DFT results

According to GGA-PBEsol, Sr4Ag [No. 87] has an enthalpy of formation of -0.07 eV atom⁻¹.